At the DFT-r2SCAN level, V2Ni3Pt in Pmm2, No. 25 shows a minimum vanadium–nickel bond distance d_min of 2.45 Å, a shortest Ni–Ni bond length of 2.48 Å and a minimum vanadium–platinum bond distance d_min of 2.61 Å.

At the DFT-r2SCAN level, Sc2CrMn3 in C2 shows a minimum chromium–manganese bond distance d_min of 2.54 Å, a shortest Mn–Mn bond length of 2.58 Å and a minimum scandium–chromium bond distance d_min of 2.99 Å.